When gaseous Ti(NEtMe)2 (name: bis(ethylmethylamido)titanium) is calculated with ωB97M-V//ωB97X-D3(BJ) (remark: spin-contaminated), the proportion of Ti 4s character in the extra electron's orbital in the optimised anion structure is 52 %, the proportion of Ti 3d character in the extra electron's orbital in the optimised anion structure is 23 %, the proportion of the additional electron's orbital in the relaxed negative ion not described by the free atoms' occupied shells is 20 % and the root-mean-square orbital radius r_rms of the excess electron (relaxed anion) is 2.8 Å. When gaseous TiMe (name: methyltitanium) is calculated with ωB97M-V//ωB97X-D3(BJ), the proportion of Ti 4s character in the extra electron's orbital in the optimised anion structure is 71 %, the proportion of Ti 3d character in the extra electron's orbital in the optimised anion structure is 6 %, the proportion of the additional electron's orbital in the relaxed negative ion not described by the free atoms' occupied shells is 19 % and the root-mean-square orbital radius r_rms of the excess electron (relaxed anion) is 2.8 Å.